DFT results

Calculations on a Rh atom occupying an In lattice site in cubic Al3InP4 (P-43m, cubic) (an ordered alloy) with r2SCAN yield a Rh–P nearest-neighbour bond length for charge -2 of 2.34 Å and an off-center distance of the Rh dopant, charge state -2 of 0.15 Å.

With r2SCAN, we obtain for a Rh atom occupying a Ga lattice site in zinc-blende GaP (F-43m, cubic) a Rh–P nearest-neighbour bond length for charge +2 of 2.29 Å, an off-center distance of the Rh dopant, charge state +2 of 0.08 Å, a Rh–P nearest-neighbour bond length for charge +1 of 2.29 Å, an off-center distance of the Rh dopant, charge state +1 of 0.03 Å, a Rh–P nearest-neighbour bond length for charge 0 of 2.27 Å and an off-center distance of the Rh dopant, charge state 0 of 0.21 Å.